{"formula": "Ca substituting for Al at the (01-12) twin boundary in corundum Al2O3", "case": "charge -1, one solute atom per 0.98 nm²", "xc": "HSE06", "remark": "not checked against measurements; no finite-size charge correction", "minimum segregation energy over all sites, relative to a substitutional site in bulk Al2O3 (negative if bound) [eV]": -1.14}